Calculated properties

rev-vdW-DF2 predicts that a neutral Pt-on-vanadium antisite in rhombohedral Hf2V3Pt (R-3m) (24-atom simulation cell, with respect to the elemental phases) (remark: doubtful: it includes the strain energy of another functional's geometry) has a formation energy E_f of -1.37 eV.

LDA predicts that the neutral B interstitial in rhombohedral Mo8Ga40Ge (R-3) (49-atom simulation cell, with respect to the elemental phases) (remark: doubtful: it includes the strain energy of another functional's geometry) has a formation energy E_f of 0.88 eV.

r²SCAN gives a neutral Zn vacancy (site 1 of 3) in CdZn3S3Te (Cm) (32-atom cell, from the pure elements) (remark: doubtful) a formation energy E_f of 2.86 eV.

r²SCAN gives the neutral Pt vacancy (site 2 of 2) in monoclinic Pt2Cu3Al4 (P2/m) (36-atom simulation cell, with respect to the elemental phases) a formation energy E_f of 2.31 eV.

PBEsol+D3(BJ) predicts that the neutral Mg vacancy in tetragonal MgAg2SiS4 (I-42m) (32-atom simulation cell, with respect to the elemental phases) (remark: doubtful: it includes the strain energy of another functional's geometry) has a formation energy E_f of 4.48 eV.

MACE-MPA-0 (machine-learned potential) gives the neutral C vacancy (site 5 of 5) in trigonal NbSi4C5 (P3m1) (70-atom simulation cell, with respect to the elemental phases) a formation energy E_f of 3.24 eV.

MACE-MPA-0 (machine-learned potential) gives the neutral Te vacancy (site 1 of 2) in rhombohedral Y8CGe3Te4 (R-3m) (32-atom simulation cell, with respect to the elemental phases) a formation energy E_f of 2.87 eV.

GGA-PBEsol gives a neutral Au vacancy in AuAg (P-3m1) (36-atom cell, Au-rich) a formation energy E_f of 0.68 eV.

r²SCAN gives the neutral Ag vacancy (14-fold site) in tetragonal Sc4ZrAg3 (P4/mmm) (32-atom simulation cell, with respect to the elemental phases) a formation energy E_f of 1.45 eV.

r²SCAN+SOC predicts that the neutral Sb vacancy (4-fold site) in tetragonal Ca2Rh4InSb3 (P-4m2) (30-atom simulation cell, with respect to the elemental phases) (remark: doubtful: it includes the strain energy of another functional's geometry) has a formation energy E_f of 2.54 eV.

PET-OMat-S (machine-learned potential) predicts that a neutral Si-on-Ge antisite in tetragonal CaIr2SiGe (I4mm) (25-atom simulation cell, with respect to the elemental phases) has a formation energy E_f of -0.64 eV.

HSE predicts that the neutral O interstitial in tetragonal La8SiBi5 (I-4) (28-atom simulation cell, with respect to the elemental phases) (remark: doubtful: it includes the strain energy of another functional's geometry) has a formation energy E_f of -4.56 eV.

MACE-MPA-0 (machine-learned potential) gives the neutral O interstitial in hexagonal CuF3 (copper(III) fluoride) (P6322) (24-atom simulation cell, Cu-rich chemical potentials) a formation energy E_f of 1.84 eV.

r²SCAN+rVV10 predicts that a neutral O vacancy (site 2 of 3) in Rb4K2Fe2O5 (Cm) (26-atom cell, from the pure elements) (remark: doubtful) has a formation energy E_f of 5.34 eV.

r²SCAN gives the neutral Pd vacancy (site 3 of 3) in monoclinic RhPd3Ge4 (Pm) (32-atom simulation cell, with respect to the elemental phases) a formation energy E_f of 1.82 eV.

MS1 predicts that the neutral Sb self-interstitial in monoclinic Zr10AlSnSb4 (C2) (32-atom simulation cell, with respect to the elemental phases) (remark: doubtful: it includes the strain energy of another functional's geometry) has a formation energy E_f of 2.91 eV.